Calculated properties

SnMg7 in I4/mmm
functional: DFT-r2SCAN
mean atomic volume: 23 Å3/atom

CrGe2 in Pnma
functional: DFT-PBEsol
mean atomic volume: 14 Å3/atom

Pb2Si2GeC3 in Amm2
functional: vdW-DF2
mean atomic volume: 19 Å3/atom

SnPt2Ca2 in Immm
functional: PET-MAD-S 1.6 (machine-learned potential)
mean atomic volume: 23 Å3/atom